First-principles data

r²SCAN predicts that NaMgF3 [Pnma] has a magnitude of the Mg quadrupole coupling constant of 0.594 MHz and a highest nuclear quadrupole resonance frequency of magnesium of 0.159 MHz.
r2SCAN+U shifted to the HSE06 gap gives alpha-cobalt pyrophosphate a photon energy at which the direct absorption coefficient reaches 1 μm⁻¹ of 4.74 eV, a calculated onset energy in excess of the band gap Eg of 0.07 eV, a photon energy at which the direct absorption coefficient reaches 10 μm⁻¹ of 6.55 eV, a direct absorption coefficient at 589 nm of 0.00 per μm and a limiting efficiency of a 0.5-micrometre-thick solar cell based on the direct absorption spectrum of 0.0 %.
r2SCAN+rVV10 predicts that cesium copper trichloride (CsCuCl3) [#178] has a bulk-to-shear modulus ratio of 1.82, a longitudinal speed of sound of 2.97 km s⁻¹, a sound velocity vT (shear mode) of 1.67 km s⁻¹, an average acoustic velocity of 1.86 km s⁻¹, a Debye temperature θD of 186 K and a κ_min of 0.40 W/(m·K). In the lab, CsCuCl3 (hexagonal perovskite, high-temperature phase, P63/mmc) shows a transverse speed of sound of 440 m/s (434 K, soft c44 mode, long-wavelength limit, just above Jahn-Teller transition, approximate, inelastic neutron scattering).
HSE06 predicts that SrEuAu2Sb2 [P-3m1] has a calculated band gap of 0.00 eV.